Simulation summary

Crystal & System & Method & Remark & Effective correlation energy U_eff [eV] \\
\hline
O interstitial defect in amorphous InGaZnO₄ & at a site where it rests at charge 0 as a peroxide ion, with O bonded to Ga at 1.95 Å, In at 2.29 Å, and O bonded to Ga at 1.90 Å, Zn at 1.97 Å & HSE06 & a learned potential made the glass; not checked against measurements, and a related check on crystals missed; a single hole may be bound too weakly; one site in one model & -1.25 \\